{"compound": "3C-silicon carbide", "space_group": "F-43m", "system": "C-site Sc, charge state +1, off-site Sc (interstitial–vacancy-like), free-carrier scattering neglected, defect concentration 1×10²⁰ cm⁻³", "method": "HSE06 (partly with r2SCAN force constants) + T-matrix and Boltzmann transport", "remark": "the same calculation in r2SCAN missed its lab check on dopants that give free carriers; from a small supercell, whose images affect the defect strongly", "mean phonon-defect scattering rate at 2 THz (mass perturbation only) [ns⁻¹]": 0.097, "mean phonon-defect scattering rate at 3 THz (mass perturbation only) [ns⁻¹]": 0.57, "mean phonon-defect scattering rate at 4 THz (mass perturbation only) [ns⁻¹]": 2.3, "mean phonon-defect scattering rate at 6 THz (mass perturbation only) [ns⁻¹]": 24, "mean phonon-defect scattering rate at 8 THz (mass perturbation only) [ns⁻¹]": 87, "mean phonon-defect scattering rate at 12 THz (mass perturbation only) [ns⁻¹]": 34}
{"compound": "beta-gallium oxide", "space_group": "C2/m", "system": "Ga-site W, Ga_oct site, charge state +3, n_def = 1 × 10²⁰ cm⁻³, scattering by free carriers not included", "method": "r2SCAN + T-matrix and Boltzmann transport", "remark": "this method missed its lab check on dopants that give free carriers; the change in the bonds probably reaches beyond the atoms calculated; the longest shear waves are probably too slow", "mean phonon-defect scattering rate at 1 THz (mass perturbation only) [ns⁻¹]": 0.25}
{"compound": "zinc-blende InP", "space_group": "F-43m", "system": "F on P's site, neutral, F relaxed off the site, like an interstitial beside a vacancy, 1e20 defects/cm³", "method": "HSE06 (partly with r2SCAN force constants) + T-matrix and Boltzmann transport", "remark": "the same calculation in r2SCAN missed its lab check; rough, as an atom is too loosely held to be harmonic", "mean phonon-defect scattering rate at 0.5 THz (mass perturbation only) [ns⁻¹]": 0.00048, "mean phonon-defect scattering rate at 1 THz (mass perturbation only) [ns⁻¹]": 0.0093, "mean phonon-defect scattering rate at 1.5 THz (mass perturbation only) [ns⁻¹]": 0.070, "mean phonon-defect scattering rate at 2 THz (mass perturbation only) [ns⁻¹]": 0.39, "mean phonon-defect scattering rate at 3 THz (mass perturbation only) [ns⁻¹]": 0.33}
{"compound": "zinc-blende GaP", "space_group": "F-43m", "system": "Na on Ga's site, charge -2, no free-carrier scattering, 1e20 defects/cm³", "method": "PBEsol (partly with r2SCAN force constants) + T-matrix and Boltzmann transport", "remark": "the same calculation in r2SCAN missed its lab check on dopants that give free carriers", "mean phonon-defect scattering rate at 0.5 THz (mass perturbation only) [ns⁻¹]": 0.0049, "mean phonon-defect scattering rate at 1 THz (mass perturbation only) [ns⁻¹]": 0.083, "mean phonon-defect scattering rate at 1.5 THz (mass perturbation only) [ns⁻¹]": 0.47, "mean phonon-defect scattering rate at 2 THz (mass perturbation only) [ns⁻¹]": 1.9, "mean phonon-defect scattering rate at 3 THz (mass perturbation only) [ns⁻¹]": 22}
{"compound": "c-boron nitride", "system": "B-site W, charge state +1, 2 unpaired electrons, free-carrier scattering neglected, defect concentration 1 × 10²⁰ cm⁻³", "method": "r2SCAN + T-matrix and Boltzmann transport", "remark": "this method missed its lab check on dopants that give free carriers; leaves out scattering by the defect's spin or reorientation", "mean phonon-defect scattering rate at 3 THz (mass perturbation only) [ns⁻¹]": 9.4, "mean phonon-defect scattering rate at 4 THz (mass perturbation only) [ns⁻¹]": 83, "mean phonon-defect scattering rate at 6 THz (mass perturbation only) [ns⁻¹]": 550, "mean phonon-defect scattering rate at 8 THz (mass perturbation only) [ns⁻¹]": 110, "mean phonon-defect scattering rate at 12 THz (mass perturbation only) [ns⁻¹]": 54, "mean phonon-defect scattering rate at 16 THz (mass perturbation only) [ns⁻¹]": 54}
{"compound": "indium gallium zinc oxide", "space_group": "R3m", "system": "Ga-site As, ordered structure, neutral charge state, defect concentration 1×10²⁰ cm⁻³", "method": "PBEsol (partly with r2SCAN force constants) + T-matrix and Boltzmann transport", "remark": "the same calculation in r2SCAN missed its lab check; the real, disordered material conducts heat much less well", "mean phonon-defect scattering rate at 0.5 THz (mass perturbation only) [ns⁻¹]": 3.4e-05, "mean phonon-defect scattering rate at 1 THz (mass perturbation only) [ns⁻¹]": 0.00054, "mean phonon-defect scattering rate at 1.5 THz (mass perturbation only) [ns⁻¹]": 0.0029, "mean phonon-defect scattering rate at 2 THz (mass perturbation only) [ns⁻¹]": 0.0091, "mean phonon-defect scattering rate at 3 THz (mass perturbation only) [ns⁻¹]": 0.023, "mean phonon-defect scattering rate at 4 THz (mass perturbation only) [ns⁻¹]": 0.20}
{"compound": "wurtzite AlN", "space_group": "P63mc", "system": "Ca on Al's site, charge -1, no free-carrier scattering, 1e20 defects/cm³", "method": "HSE06 (partly with r2SCAN force constants) + T-matrix and Boltzmann transport", "remark": "the same calculation in r2SCAN missed its lab check on dopants that give free carriers", "mean phonon-defect scattering rate at 2 THz (mass perturbation only) [ns⁻¹]": 0.029, "mean phonon-defect scattering rate at 3 THz (mass perturbation only) [ns⁻¹]": 0.16, "mean phonon-defect scattering rate at 4 THz (mass perturbation only) [ns⁻¹]": 0.60, "mean phonon-defect scattering rate at 6 THz (mass perturbation only) [ns⁻¹]": 6.0, "mean phonon-defect scattering rate at 8 THz (mass perturbation only) [ns⁻¹]": 22, "mean phonon-defect scattering rate at 12 THz (mass perturbation only) [ns⁻¹]": 19}
{"compound": "C", "space_group": "Fd-3m", "system": "Si on C's site, neutral, 1e20 defects/cm³", "method": "HSE06 (partly with r2SCAN force constants) + T-matrix and Boltzmann transport", "remark": "the same calculation in r2SCAN missed its lab check", "mean phonon-defect scattering rate at 4 THz (mass perturbation only) [ns⁻¹]": 0.078, "mean phonon-defect scattering rate at 6 THz (mass perturbation only) [ns⁻¹]": 0.46, "mean phonon-defect scattering rate at 8 THz (mass perturbation only) [ns⁻¹]": 1.8, "mean phonon-defect scattering rate at 12 THz (mass perturbation only) [ns⁻¹]": 20, "mean phonon-defect scattering rate at 16 THz (mass perturbation only) [ns⁻¹]": 100, "mean phonon-defect scattering rate at 24 THz (mass perturbation only) [ns⁻¹]": 57}
{"compound": "baddeleyite-type hafnium oxide", "system": "Hf-site Sn, net charge -2 per defect, number density 1 x 10^20/cm^3, scattering by free charge carriers excluded", "method": "HSE06 (partly with r2SCAN force constants) + T-matrix and Boltzmann transport", "remark": "the same calculation in r2SCAN missed its lab check on dopants that give free carriers; the host's anharmonic force constants fit less well than usual", "mean phonon-defect scattering rate at 1.5 THz (mass perturbation only) [ns⁻¹]": 0.13, "mean phonon-defect scattering rate at 2 THz (mass perturbation only) [ns⁻¹]": 0.46, "mean phonon-defect scattering rate at 3 THz (mass perturbation only) [ns⁻¹]": 3.5, "mean phonon-defect scattering rate at 4 THz (mass perturbation only) [ns⁻¹]": 15, "mean phonon-defect scattering rate at 6 THz (mass perturbation only) [ns⁻¹]": 23, "mean phonon-defect scattering rate at 8 THz (mass perturbation only) [ns⁻¹]": 33}
{"compound": "silicon", "system": "substitutional Ta, charge-neutral paramagnetic centers with 1 unpaired electron, N_def = 1×10^20 cm^-3", "method": "r2SCAN + T-matrix and Boltzmann transport", "remark": "this method missed its lab check; leaves out scattering by the defect's spin or reorientation; rough, as its electronic state depends on the k-points; sensitive to a small gap between the defect's levels", "mean phonon-defect scattering rate at 1 THz (mass perturbation only) [ns⁻¹]": 1.0, "mean phonon-defect scattering rate at 1.5 THz (mass perturbation only) [ns⁻¹]": 9.0, "mean phonon-defect scattering rate at 2 THz (mass perturbation only) [ns⁻¹]": 88, "mean phonon-defect scattering rate at 3 THz (mass perturbation only) [ns⁻¹]": 190, "mean phonon-defect scattering rate at 4 THz (mass perturbation only) [ns⁻¹]": 78, "mean phonon-defect scattering rate at 6 THz (mass perturbation only) [ns⁻¹]": 72}
{"compound": "gallium arsenide", "system": "Ga-site Sr, q = -1, Sr relaxed off-site, no electron–phonon scattering, defect density 1e20 cm⁻³", "method": "PBEsol (partly with r2SCAN force constants) + T-matrix and Boltzmann transport", "remark": "the same calculation in r2SCAN missed its lab check on dopants that give free carriers; from a small supercell, whose images affect the defect strongly; rough, as an atom is too loosely held to be harmonic", "mean phonon-defect scattering rate at 0.5 THz (mass perturbation only) [ns⁻¹]": 0.00092, "mean phonon-defect scattering rate at 1 THz (mass perturbation only) [ns⁻¹]": 0.020, "mean phonon-defect scattering rate at 1.5 THz (mass perturbation only) [ns⁻¹]": 0.24, "mean phonon-defect scattering rate at 2 THz (mass perturbation only) [ns⁻¹]": 2.1, "mean phonon-defect scattering rate at 3 THz (mass perturbation only) [ns⁻¹]": 2.2, "mean phonon-defect scattering rate at 4 THz (mass perturbation only) [ns⁻¹]": 0.49}
{"compound": "alpha-Al2O3", "space_group": "R-3c", "system": "Sr on Al's site, charge -1, Sr relaxed off the site, no free-carrier scattering, 1e20 defects/cm³", "method": "r2SCAN + T-matrix and Boltzmann transport", "remark": "this method missed its lab check on dopants that give free carriers", "mean phonon-defect scattering rate at 2 THz (mass perturbation only) [ns⁻¹]": 0.44, "mean phonon-defect scattering rate at 3 THz (mass perturbation only) [ns⁻¹]": 3.2, "mean phonon-defect scattering rate at 4 THz (mass perturbation only) [ns⁻¹]": 19, "mean phonon-defect scattering rate at 6 THz (mass perturbation only) [ns⁻¹]": 210, "mean phonon-defect scattering rate at 8 THz (mass perturbation only) [ns⁻¹]": 86, "mean phonon-defect scattering rate at 12 THz (mass perturbation only) [ns⁻¹]": 41}
{"compound": "bixbyite In2O3", "space_group": "Ia-3", "system": "Fe on In's site, S6-symmetric In site, neutral, 5 unpaired electrons, 1e20 defects/cm³", "method": "PBEsol (partly with r2SCAN force constants) + T-matrix and Boltzmann transport", "remark": "the same calculation in r2SCAN missed its lab check; leaves out scattering by the defect's spin or reorientation", "mean phonon-defect scattering rate at 0.5 THz (mass perturbation only) [ns⁻¹]": 0.0044, "mean phonon-defect scattering rate at 1 THz (mass perturbation only) [ns⁻¹]": 0.069, "mean phonon-defect scattering rate at 1.5 THz (mass perturbation only) [ns⁻¹]": 0.35, "mean phonon-defect scattering rate at 2 THz (mass perturbation only) [ns⁻¹]": 1.2, "mean phonon-defect scattering rate at 3 THz (mass perturbation only) [ns⁻¹]": 11, "mean phonon-defect scattering rate at 4 THz (mass perturbation only) [ns⁻¹]": 24}
{"compound": "germanium", "system": "substitutional Ga, net charge -1 per defect, number density 1 x 10^20/cm^3, scattering by free charge carriers excluded", "method": "r2SCAN + T-matrix and Boltzmann transport", "remark": "this method missed its lab check on dopants that give free carriers", "mean phonon-defect scattering rate at 0.5 THz (mass perturbation only) [ns⁻¹]": 1.8e-05, "mean phonon-defect scattering rate at 1 THz (mass perturbation only) [ns⁻¹]": 0.00032, "mean phonon-defect scattering rate at 1.5 THz (mass perturbation only) [ns⁻¹]": 0.0022, "mean phonon-defect scattering rate at 2 THz (mass perturbation only) [ns⁻¹]": 0.018, "mean phonon-defect scattering rate at 3 THz (mass perturbation only) [ns⁻¹]": 0.057, "mean phonon-defect scattering rate at 4 THz (mass perturbation only) [ns⁻¹]": 0.026}
{"compound": "aluminum antimonide", "system": "Sb-site Ge, net charge -1 per defect, number density 1 x 10^20/cm^3, scattering by free charge carriers excluded", "method": "HSE06 (partly with r2SCAN force constants) + T-matrix and Boltzmann transport", "remark": "the same calculation in r2SCAN missed its lab check on dopants that give free carriers", "mean phonon-defect scattering rate at 0.5 THz (mass perturbation only) [ns⁻¹]": 0.010, "mean phonon-defect scattering rate at 1 THz (mass perturbation only) [ns⁻¹]": 0.18, "mean phonon-defect scattering rate at 1.5 THz (mass perturbation only) [ns⁻¹]": 1.3, "mean phonon-defect scattering rate at 2 THz (mass perturbation only) [ns⁻¹]": 6.8, "mean phonon-defect scattering rate at 3 THz (mass perturbation only) [ns⁻¹]": 32}
{"compound": "cubic boron arsenide", "system": "B-site Cr, charge state +1, 2 unpaired electrons, free-carrier scattering neglected, defect concentration 1 × 10²⁰ cm⁻³", "method": "HSE06 (partly with r2SCAN force constants) + T-matrix and Boltzmann transport", "remark": "the same calculation in r2SCAN missed its lab check on dopants that give free carriers; leaves out scattering by the defect's spin or reorientation; from a small supercell, whose images affect the defect strongly", "mean phonon-defect scattering rate at 1.5 THz (mass perturbation only) [ns⁻¹]": 0.070, "mean phonon-defect scattering rate at 2 THz (mass perturbation only) [ns⁻¹]": 0.25, "mean phonon-defect scattering rate at 3 THz (mass perturbation only) [ns⁻¹]": 1.8, "mean phonon-defect scattering rate at 4 THz (mass perturbation only) [ns⁻¹]": 12, "mean phonon-defect scattering rate at 6 THz (mass perturbation only) [ns⁻¹]": 15, "mean phonon-defect scattering rate at 8 THz (mass perturbation only) [ns⁻¹]": 5.9}